Simulation summary

| Crystal | Case | Method | Remark | Solute segregation energy to the energetically preferred site from a substitutional site in bulk MoSi$_2$ (negative if bound) [eV] |
|---|---|---|---|---|
| nickel substituted for silicon at the (112)[1-10] symmetrical tilt grain boundary in C11b-structured MoSi$_2$ | 1 solute atom per 0.82 nm² | r2SCAN | not checked against measurements; the solute relaxes over 1 Å off that site | -1.16 |